Simulation summary

Q: What does mTASK give for SrLiBi in P63/mmc?
A: The directionally averaged hole effective mass (harmonic mean) is 0.238 m0.

Task: estimate the DFT-PBEsol result for MgZnCd2Te4 (magnesium zinc cadmium telluride) in Cm, monoclinic (+3% biaxial strain parallel to (010)).
Answer: min. optical phonon freq. at Γ (imag. as negative) 32.86 cm^-1

Task: estimate the r2SCAN+rVV10 result for TlSrBr3 in R3c.
Answer: formation energy -1.97 eV/atom

Q: What does SG4 give for B2 CoGa in Pm-3m (-1% uniaxial strain along [001])?
A: The strain energy per atom is 0.546 meV/atom and the uniaxial stress σ (positive in tension) is -1.355 GPa.

Task: estimate the DFT-r2SCAN result for Ba2LuBiO6 (barium lutetium bismuth oxide) in R-3, rhombohedral.
Answer: formation energy -2.68 eV/atom

Q: What does DFT-r2SCAN give for intermetallic Cu3Sn2Pb in R32, rhombohedral?
A: The volume per atom is 19.3 Å³/atom.

Task: estimate the DFT-PBEsol result for LiSrAs (lithium strontium arsenide) in P4/nmm, tetragonal.
Answer: directionally averaged hole effective mass (harmonic mean) 0.253 m0, G_Hill 30.64 GPa, E_VRH 74.15 GPa, elastic constant C11 92.60 GPa and elastic constant C12 16.49 GPa

Q: What does DFT-HSE06 give for Na2ScInCl6 (sodium scandium indium chloride) in R3, rhombohedral (using the Na2ScInBr6 cell parameters)?
A: The calculated minimum direct energy gap is 4.499 eV.

Q: What does r2SCAN+D3(BJ)-ATM give for ZnBeSe2 (zinc beryllium selenide) in I-42d, tetragonal?
A: The ε(0) is 8.5.

Task: estimate the DFT-PBEsol result for KAgZn3S3O in Cm.
Answer: electron effective mass m* 0.23 m0

Q: What does DFT-PBEsol give for Zn3HgSTe3 in P3m1, trigonal (remark: without LO-TO splitting)?
A: The ω_max(Γ) is 303 cm^-1.

Q: What does PET-OMat-S (machine-learned potential) give for WRbCs2O3F3 in R3, rhombohedral?
A: The compression modulus is 30 GPa.